Calculated properties

Within PBE0-D3(BJ), the gas-phase reaction Ti(vinyl)(OMe)3 → TiH(OMe)3 + C2H2 (remark: not checked against measurements) is found to have a reaction enthalpy ΔHr at T = 298 K of 196.6 kJ mol⁻¹ and an entropy of reaction at 298 K and 1 bar of 135 J/(mol K).